DFT results

Q: What does BEEF-vdW give for a neutral O vacancy (site 2 of 3) in Sr2LaMn2O7 (space group I4/mmm) (48-atom cell)?
A: The electronic DOS in a window of about ±0.4 eV centered on the Fermi energy is 0.162 states/eV per atom, the degree of spin polarisation around E_F is 27.35 %, the M_tot per cell is 29.89 Bohr magnetons and the maximum spin magnetic moment on a single atom is 3.570 Bohr magnetons.

Q: What does DFT (r2SCAN) give for platinum-site copper (Cu_Pt) (site 1 of 4) in tetragonal Pt₉Zn₂Sn (space group P4/mmm) (substituted fraction x = 1/18)?
A: The electronic DOS in a window of about ±0.4 eV centered on the Fermi energy is 0.619 states/eV per atom.

Q: What does MS2 give for rhombohedral V₃Cr₃W₂ (space group R3̄m)?
A: The electronic DOS in a window of about ±0.4 eV centered on the Fermi energy is 0.798 states/eV per atom.

Task: estimate the DFT (LDA) result for zirconium-site niobium (Nb_Zr) (4-fold site) in tetragonal Zr₅Ni₄Al (space group P4/m) (substituted fraction x = 1/15).
Answer: electronic DOS in a window of about ±0.4 eV centered on the Fermi energy 0.848 states/eV per atom

Q: What does BEEF-vdW give for nickel-site zinc (Zn_Ni) (next to 6 Co and 6 Ni) in trigonal Co₃Ni₃Cu₄ (space group P3m1) (dopant: Zn, 11.1%)?
A: The electronic DOS in a window of about ±0.4 eV centered on the Fermi energy is 0.838 states/eV per atom, the degree of spin polarisation around E_F is -46.53 %, the M_tot per cell is 16.79 Bohr magnetons and the maximum spin magnetic moment on a single atom is 1.652 Bohr magnetons.

Task: estimate the rev-vdW-DF2 result for a neutral Pt vacancy (site 3 of 3) in RhPt5In2 (space group Pbam) (32-atom cell).
Answer: electronic DOS in a window of about ±0.4 eV centered on the Fermi energy 0.806 states/eV per atom

Q: What does hybrid DFT (HSE06) give for Si substituting for Sb in SnSbTe3 (space group P21/m) (1 in 8)?
A: The electronic DOS in a window of about ±0.4 eV centered on the Fermi energy is 0.354 states/eV per atom.

Q: What does DFT-PBEsol give for Nb substituting for Ca in CaCuO2 (space group P4/mmm) (1 in 8)?
A: The electronic DOS in a window of about ±0.4 eV centered on the Fermi energy is 0.204 states/eV per atom.